Compound	Symmetry	Case	experiment	Theory	Remark	Result
AuAgIn	I4mm	-	-	GGA-PBEsol	-	N(E) within ~0.2 eV of EF 0.284 states/eV per atom; average vF 11.70 10⁵ m/s
HfS3	P2_1/m	gallium-for-hafnium substitution (Ga_Hf), 1 in 8	undoped HfS3 (ZrSe3 type, P21/m): optical gap = 2.8 eV (optical absorption)	r2SCAN+rVV10	-	calculated largest energy gap near the Fermi level 0.730 eV; calculated energy gap between occupied and unoccupied states 0.202 eV
CuZnF5	C2/c	neutral zinc vacancy (V_Zn), 28-atom cell, from the pure elements	-	SevenNet-l3i5+D3(BJ) (machine-learned potential)	not the ground state	ΔEf 6.94 eV
FePt5	P4/mmm	(110) surface, 5.8 Å film	-	r²SCAN	-	E_surf 2.12 J/m²
Ga4Al3N7	Cm	indium-for-gallium substitution (In_Ga) (site 4 of 4), 1 in 8	-	rev-vdW-DF2	doubtful: it includes the strain energy of another functional's geometry	ΔE_sub 1.60 eV
K2RuBr6	C2/m	(001) surface, 11.8 Å film	-	r²SCAN	-	magnetic moment per atom 0.22 μB per atom
Ge2SeTe	Pmc2_1	two-dimensional crystal, 1 layer	-	TASK	doubtful	EA 2.76 eV
Ba2NiGe	R3m	(11-20) surface, 6.4 Å film	-	WC	-	N(E) within ~0.2 eV of EF 1.049 states/eV per atom
Sr8RhAu2	C2/m	silver-for-gold substitution (Ag_Au), 1 in 6	-	optB88-vdW	-	N(E) within ~0.4 eV of EF 0.665 states/eV per atom
SrMgAu2Ge2	C2/m	indium-for-gold substitution (In_Au), 1 in 8	-	vdW-DF2	-	N(E) within ~0.4 eV of EF 0.386 states/eV per atom
AgSbTe2	C2/m	(010) surface, 8.6 Å film	-	HSE	-	calculated smallest direct gap 0.875 eV
Hf2ZrTiN2	Amm2	(010) surface, 7.5 Å film	-	HSE	-	N(E) within ~0.2 eV of EF 0.447 states/eV per atom
C15 NbCr2	Fd-3m	indium-for-niobium substitution (In_Nb), 1 in 8	-	GAM	-	N(E) within ~0.4 eV of EF 0.965 states/eV per atom
AcScTeO6	P312	-	-	EV93	-	direction-averaged optical dielectric constant 3.656; direction-averaged n(0) 1.912; signed birefringence (nε − nω) -0.101
CuAl3	R-3m	(11-20) surface, 7.0 Å film	-	optB86b-vdW	-	N(E) within ~0.2 eV of EF 0.354 states/eV per atom
AgTeI	C2/m	(010) surface, 8.4 Å film	-	HSE	doubtful: a missing or small moment may come from starting with too little spin, or none	calculated bandgap 0.00 eV
AgAuCu2F12	C2	-	-	r²SCAN	-	crystallographic density Dx 5.699 g/cc; average nearest-neighbor distance 1.926 Å; cell parameter a 10.56 Å; length of lattice vector b 8.439 Å; c-axis lattice parameter 4.855 Å; interaxial angle β in the conventional cell 117.2 degrees
YScSb	P4/nmm	(100) surface, 8.6 Å film	-	HSE	-	calculated bandgap 0.00 eV
Ga2Si2O7	P2_1/c	-	-	HSE03	-	calculated largest energy gap near the Fermi level 5.538 eV; calculated energy gap between occupied and unoccupied states 5.538 eV
Mg2CdZnTe4	Pmm2	neutral tellurium vacancy (V_Te) (next to 2 Cd and 2 Mg), 32-atom cell, from the pure elements	-	SG4	-	ΔEf 2.54 eV
BaSrSi	F-43m	neutral silicon vacancy (V_Si), 24-atom cell, from the pure elements	-	GGA-PBEsol	-	ΔEf 1.23 eV
Ca4Au5Si3	Cm	neutral carbon interstitial (C_i), 36-atom cell, from the pure elements	-	r²SCAN	-	ΔEf 1.49 eV
LaYO3	C2/m	-	-	HISS	doubtful	electron band mass 1.00 m_0
Ba2PI	R-3m	neutral phosphorus-on-iodine antisite (P_I), 28-atom cell	-	HSE12	-	calculated largest energy gap near the Fermi level 1.514 eV; total spin moment ms of the cell 2 μ_B; max. atomic spin moment ms 0.560 μ_B